the rock-salt TiN(001) / Al-terminated θ-CuAl2(110) junction, listed from the bottom up, matched at 12:5 surface cells, strained by up to 2.2%, each crystal's close-packed rows turned from the last one's by 16° | r²SCAN (remark: this method missed its lab check; an idealized interface; a lower structure may exist) | work of adhesion (W$_{adh}$) between the lower TiN slab and the upper CuAl$_{2}$ slab 1.13 J m⁻²
CH$_{3}$CH$_{2}$OH adsorbed on Mo(110) already carrying 1.8 CH$_{2}$CHCHCH$_{2}$ adsorbates per square nanometre, 1.12 nm² cell | RPBE//rev-vdW-DF2 (remark: the same calculation in rev-vdW-DF2 missed its lab check on clean surfaces) | E$_{ads}$ (negative if bound) 0.04 eV | change in adsorption energy relative to the clean surface (positive = weaker binding) 0.18 eV
a-SiO$_{2}$ with an OH site density of 4.1 sites/nm², bis(cyclopentadienyl)ruthenium adsorbed on a full inhibitor layer of acetic acid (bound by AcOH + OH* → C2H3O2* + H2O; 3.4 per nm²), less one molecule per cell,, 1.45 nm² cell | transition-state theory on r²SCAN+rVV10 (remark: not checked against measurements; one patch of a glass that a learned potential made; the slab has a lower form; with estimated vibrations) | activation energy for molecular desorption from the Arrhenius equation at 250 °C 0.49 eV | log10 of the prefactor of molecular desorption in s⁻¹ at 250 °C 16.3 | 150 °C rate constant for desorption as the intact molecule, as log10(k/s⁻¹) 10.4 | 250 °C rate constant for desorption as the intact molecule, as log10(k/s⁻¹) 11.6 | 350 °C rate constant for desorption as the intact molecule, as log10(k/s⁻¹) 12.3
amorphous Al2O3 with 7.2 OH per nm², reaction [C2H3O2]* + Ru(EtCp)2 → EtCp* + [C2H3O2]Ru(EtCp)* (Ru(EtCp)2 = bis(ethylcyclopentadienyl)ruthenium) at a full inhibitor layer of acetic acid (bound by AcOH + OH* → C2H3O2* + H2O; 5.4 per nm²), 1.11 nm² cell | r²SCAN+rVV10 (remark: not checked against measurements; crowded by its periodic images; from a constrained structure, not a true saddle; one patch of a glass that a learned potential made; the reference layer relaxed to a lower form; the slab has a lower form) | ΔE‡ (from the adsorbed state) 5.18 eV
perovskite-type SrTiO$_{3}$ in which magnesium replaces 1 of the titanium atoms and lanthanum replaces 2 of the strontium atoms in 8 formula units, lowest arrangement found, stress-free, space group P1 | r²SCAN+rVV10 (remark: not checked against measurements) | effective coordination number of La 10.5 | maximum displacement of lanthanum atoms from their ideal sites 0.14 angstrom | average Ti bond length 1.948 angstrom | minimum bond length around Ti 1.863 angstrom | effective coordination number of Ti 5.9 | maximum displacement of titanium atoms from their ideal sites 0.07 angstrom
adsorbed H$_{2}$S on the hydroxylated ($\bar{1}$11) surface of monoclinic ZrO$_{2}$, with 4.5 bridging OH groups per nm², coverage 0.75 per nm², intact | RPA+rSE@PBEsol//r²SCAN+rVV10 (remark: not checked against measurements; at best metastable, as a reacted form is lower in r2SCAN+rVV10) | adsorption energy E$_{ads}$ (negative = exothermic) -0.72 eV
CH$_{3}$C(C)OH on the Ru/Si-terminated CsCl-type RuSi(110) surface | rev-vdW-DF2 | nearest surface Si distance from adsorbate C 1.83 angstrom | nearest surface Ru distance from adsorbate C 2.09 angstrom | longest C–C bond in the adsorbed species 1.49 angstrom | C–H bond length in the adsorbate 1.10 angstrom | C–O bond length in the adsorbate 1.34 angstrom | O–H bond length in the adsorbate 0.99 angstrom
Pd$_{2}$Be [I4/mmm, no. 139], averaged over orientations, single crystal with fully diffuse surfaces | r²SCAN + a Boltzmann size-effect model (remark: not checked against measurements; its bulk resistivity comes from a calculation that missed its lab check) | resistivity at 295 K for a film thickness of 5 nm 11.6 μΩ cm | resistivity at 295 K for a film thickness of 10 nm 7.92 μΩ cm | resistivity at 295 K for a film thickness of 20 nm 5.82 μΩ cm | resistivity at 295 K for a film thickness of 50 nm 4.42 μΩ cm
Si(111) with chlorine termination, reaction Si2H6(g) + Cl* → SiH3* + SiH3Cl(g) (exchange with a surface group; the two bonds swap partners) at a surface Si atom, 1.15 nm² cell | r²SCAN+rVV10 | length of the new Si-Si bond in the product 2.37 Å
rocksalt MgO with 1 Mg replaced by Be in a supercell of 16 formula units, (111) film at -1% biaxial strain, space group Cm | LDA (remark: not checked against measurements) | ΔE$_{strain}$ relative to the unstrained structure 3.1 meV per formula unit | mean in-plane stress (positive for tension) -3.4 GPa
C at the asymmetric 52.2° grain boundary (3 -4 0)/(2 -11 10) (Σ75) in fcc Rh, lowest arrangement found, 1.85 solute atoms per nm² | r²SCAN | shortest C–Rh interatomic distance 1.92 angstrom | average net Bader charge per C solute atom -0.51 e | average Voronoi volume of the C solute atoms 9.9 Å3
InGaZnO$_{4}$ in a low-density amorphous state at 5.53 g/cm³, O atom (neighbours Ga at 1.85 Å (which has 4 O), Ga at 1.86 Å (4 O), In at 2.21 Å (5 O); 2.96 Å from the defect) at an O vacancy holding one H (charge +1; as H on metal; the missing O was bonded to 2 In and 1 Ga; nearest metals Ga at 2.0 Å, In at 2.1 Å, In at 2.7 Å, Ga at 3.0 Å and Zn at 3.3 Å) | r²SCAN ΔSCF (remark: not checked against measurements; a learned potential made the glass; without the cell's charged background, about 0.2 eV higher per unit of positive charge) | ΔE$_{B}$(O 1s) with respect to the pristine-film O average 0.24 eV
non-crystalline In-Ga oxide of metal composition In:Ga = 1:2, O atom (bonded to 1 In and 2 Ga; 3.76 Å from the defect) at an O vacancy (charge 0; the missing O was bonded to 1 In and 2 Ga; nearest metals Ga at 1.6 Å, Ga at 1.8 Å, In at 2.2 Å, Ga at 3.2 Å and Ga at 3.5 Å) | r²SCAN (remark: not checked against measurements; a learned potential made the glass; with the core hole its sign may differ) | ΔE$_{B}$(O 1s, initial state) with respect to the pristine-film O average -0.73 eV | O 1s BE shift (initial state only, same atom, defective minus pristine) 0.16 eV
the aqueous equilibrium [BF(OH)3]⁻ ⇌ [BOF(OH)2]²⁻ + H⁺ | r²SCAN-D4/SMD//B3LYP-D4 with 12 explicit outer waters (remark: the same calculation in ωB97M-V/SMD missed its lab check; the method's mean absolute error on like measurements is 2.6 log units) | acid dissociation constant (pKa) at 25 °C 15.0
non-crystalline In-Zn oxide of metal composition In:Zn = 1:5, Zn atom (bonded to 4 O at 1.92 to 1.98 Å), defect-free, quenched sample 1 | r²SCAN (remark: such values missed their lab check; a learned potential made the glass) | ⁶⁷Zn quadrupole coupling C_Q (eQV_zz/h) 16.9 MHz | η (EFG) 0.71
platinum cluster (n = 3) on a bare TaN(100) substrate in the distorted cubic phase, lowest form found, unreacted with the surface | RPBE (remark: the same calculation in r2SCAN+rVV10 missed its lab check; rests on an intact structure that is metastable against reacting with the surface; a soft, vacancy-free slab, unlike the real crystal) | adatom detachment energy (one atom, final state an isolated adatom) 0.85 eV